Simulation summary

When LiFeP (P4/nmm) is calculated with DFT-r2SCAN, the density of states N(E) averaged over approximately E$_F$ ± 0.4 eV is 0.463 states/eV per atom.

When As substituting for Ge (site 2 of 3) in W4Ge3Si5 (Amm2) (1 in 6) is calculated with optB88-vdW, the density of states N(E) averaged over approximately E$_F$ ± 0.4 eV is 0.197 states/eV per atom.

When Li2Zn (Cm) is calculated with DFT-PBE, the density of states N(E) averaged over approximately E$_F$ ± 0.4 eV is 0.376 states/eV per atom.

We ran DFT-PBE on fcc Pd (remark: doubtful) and found that its density of states N(E) averaged over approximately E$_F$ ± 0.4 eV is 1.676 states/eV per atom.

When Ag-site Pd in MgAg$_2$Al (Fm-3m, #225) (substitution level 1/16) is calculated with DFT-PBE, the density of states N(E) averaged over approximately E$_F$ ± 0.4 eV is 0.235 states/eV per atom.

When a neutral As interstitial in MgCuAs (P4/nmm) (24-atom cell) is calculated with DFT-PBE, the density of states N(E) averaged over approximately E$_F$ ± 0.4 eV is 0.133 states/eV per atom.

We ran DFT-PBEsol on N-site C in Re$_2$N (P6$_3$/mmc, #194) (substitution level 1/8) and found that its density of states N(E) averaged over approximately E$_F$ ± 0.4 eV is 0.364 states/eV per atom.

We ran DFT-PBE on Zr$_4$TiC$_5$ (C2/m, #12) (remark: doubtful) and found that its density of states N(E) averaged over approximately E$_F$ ± 0.4 eV is 0.148 states/eV per atom.

When Pb substituting for Ag (site 1 of 2) in Ag3Sb (Pmmn) (8.33% Pb) is calculated with DFT-PBE, the density of states N(E) averaged over approximately E$_F$ ± 0.4 eV is 0.300 states/eV per atom.

We ran DFT-PBE on ScNbInC (P6$_3$mc, #186) and found that its density of states N(E) averaged over approximately E$_F$ ± 0.4 eV is 0.388 states/eV per atom.

When Al-site Sn (next to 8 Al and 4 Cu) in CuAl$_3$ (C2/m, #12) (substitution level 1/27) is calculated with DFT-PBEsol, the density of states N(E) averaged over approximately E$_F$ ± 0.4 eV is 0.343 states/eV per atom.

When Ta substituting for Nb in a sheet of NbSSe (under +1% of biaxial strain in its plane, 25% Ta) is calculated with GFN1-xTB (tight binding), the density of states N(E) averaged over approximately E$_F$ ± 0.4 eV is 0.922 states/eV per atom.

When Ge2Ga2Te5 (P-3m1) is calculated with rVV10, the density of states N(E) averaged over approximately E$_F$ ± 0.4 eV is 0.470 states/eV per atom.

We ran DFT-PBE on Pt$_2$Ni$_5$ (R-3m, #166) and found that its density of states N(E) averaged over approximately E$_F$ ± 0.4 eV is 1.434 states/eV per atom, its spin polarization near E$_F$ is -65.06 % and its largest local magnetic moment (spin contribution) is 0.742 μ_B.

When In6GaSb (P-6m2) is calculated with DFT-PBE, the density of states N(E) averaged over approximately E$_F$ ± 0.4 eV is 0.522 states/eV per atom.

When a neutral vacancy on the Se sublattice (site 1 of 3) in a sheet of PdNb$_2$S$_3$Se$_3$ (periodic cell with 27 atoms) is calculated with DFT-r2SCAN, the density of states N(E) averaged over approximately E$_F$ ± 0.4 eV is 0.343 states/eV per atom.

We ran PBE+D3(BJ) on Nb$_2$W$_2$S$_7$Se (Pm, #6) (remark: doubtful) and found that its density of states N(E) averaged over approximately E$_F$ ± 0.4 eV is 0.446 states/eV per atom.

We ran DFT (LDA) on Cl substituting for Te in a sheet of HfTeS2 (12.5% Cl) and found that its density of states N(E) averaged over approximately E$_F$ ± 0.4 eV is 0.158 states/eV per atom.

We ran DFT-PBEsol on N-site O (next to 5 Mo and 1 W) in WMoN$_2$ (Pmn2$_1$, #31) (12.5% O doping) and found that its density of states N(E) averaged over approximately E$_F$ ± 0.4 eV is 0.454 states/eV per atom.

When a neutral Al vacancy (site 2 of 5) in WMoAl10 (P312) (36-atom cell) is calculated with DFT-PBEsol, the density of states N(E) averaged over approximately E$_F$ ± 0.4 eV is 0.288 states/eV per atom.

We ran DFT-PBEsol on O-site N (site 2 of 2) in Sr$_2$Co$_2$O$_5$ (P4/mmm, #123) (5% N doping) and found that its density of states N(E) averaged over approximately E$_F$ ± 0.4 eV is 0.580 states/eV per atom, its spin polarization near E$_F$ is -68.60 %, its net spin magnetization integrated over the cell is 21.51 μ_B and its largest local magnetic moment (spin contribution) is 2.237 μ_B.

When MoVSSe₃ (#156) (ε_biaxial = -1%, strain plane (0001)) is calculated with DFT (LDA), the density of states N(E) averaged over approximately E$_F$ ± 0.4 eV is 0.461 states/eV per atom, the largest local magnetic moment (spin contribution) is 0.001 μ_B and the spin polarization near E$_F$ is -14.21 %.

When Hf-site Zr in Hf$_4$Co$_7$Ge$_6$ (Im-3m, #229) (25% Zr doping) is calculated with DFT-PBEsol, the density of states N(E) averaged over approximately E$_F$ ± 0.4 eV is 0.492 states/eV per atom.

When alpha-Ti$_3$AlC$_2$ is calculated with DFT-PBE (remark: doubtful: the average over energy may be far from the value at the Fermi level itself, and can even change the other way), the density of states N(E) averaged over approximately E$_F$ ± 0.4 eV is 0.320 states/eV per atom.